* TaMoRh8 (space group Cmmm): r2SCAN meta-GGA DOS within ~0.4 eV of E$_F$ 1.075 states/eV per atom, polycrystalline shear modulus in the Voigt-Reuss-Hill approximation 136.5 GPa, VRH-averaged elastic modulus E 350.4 GPa, MoRh$_4$–TaRh$_4$ mixing energy (I4/mmm endmembers as reference) -13.55 meV per atom, ν$_{VRH}$ 0.283, isotropic aggregate V$_P$ 5.941 km s⁻¹
* Pd$_2$InO$_4$ (space group I4$_1$/a), neutral palladium vacancy defect (VPd), 28-atom supercell: mBEEF DOS within ~0.4 eV of E$_F$ 0.551 states/eV per atom
* ZrIrSi (space group Pnma): r2SCAN meta-GGA DOS within ~0.4 eV of E$_F$ 0.501 states/eV per atom
* Ta$_3$Nb$_{13}$ (space group Amm2), substitutional scandium on the tantalum site (ScTa) (next to 6 Nb and 2 Ta), substitution level 1/6: DFT (PBEsol) DOS within ~0.4 eV of E$_F$ 1.402 states/eV per atom
* CuCoAs (space group P4/nmm), neutral arsenic vacancy defect (VAs), 24-atom supercell: r2SCAN meta-GGA DOS within ~0.4 eV of E$_F$ 0.485 states/eV per atom, total magnetic moment per cell 0.004 μB, largest local spin magnetic moment μ$_{spin}$ 0.003 μB
* RuRhNiAl$_3$ (space group P4mm): DFT-LDA DOS within ~0.4 eV of E$_F$ 0.329 states/eV per atom
* WPt6In (space group P4/mmm), Cd substituting for In, 1 in 4: r2SCAN meta-GGA DOS within ~0.4 eV of E$_F$ 0.580 states/eV per atom
* Ge4C (space group P-1): DFT (PBEsol) DOS within ~0.4 eV of E$_F$ 0.087 states/eV per atom